{"compound": "amorphous InGaZnO4", "system": "O atom (bonded to 1 In and 2 Ga; 1.70 Å from the defect) at interstitial H (charge +1; as a hydroxyl; nearest metals Ga at 2.5 Å, Zn at 2.5 Å, Zn at 2.7 Å, Ga at 2.8 Å and Ga at 3.0 Å)", "method": "HSE06 on r2SCAN geometries", "remark": "such values missed their lab check; a learned potential made the glass; includes a lasting rearrangement of the glass", "quadrupole coupling C_Q of ¹⁷O [MHz]": -4.95}